| compound | space group | system | theory | result |
|---|---|---|---|---|
| MgNiAl4 | Cmcm | (010) surface, no spin | r2SCAN meta-GGA | E_surf 1.22 J/m² |
| rhombohedral CaBi2Te4 | R-3m | - | r2SCAN meta-GGA | magnetic moment 0.00 Bohr magnetons per atom |